Simulation summary

Compound	Case	Functional	Remark	Result
elementary step OH* → H* + O* on I/Ru(0001) (I precoverage 5.9 nm⁻²)	lateral cell area: 1.02 nm²	rev-vdW-DF2	this method missed its lab check on clean surfaces' barriers	activation energy (Ea) relative to the adsorbed reactant state 1.25 eV; Ea of the reverse step, with the products adsorbed apart as the reference 1.47 eV; coverage-induced shift of the transition-state energy from its clean-surface value, both relative to the gas phase 0.72 eV
the reaction CNH* → CN* + H* on Mo(111)	-	rev-vdW-DF2	this method missed its lab check	activation energy (Ea) relative to the adsorbed reactant state 0.87 eV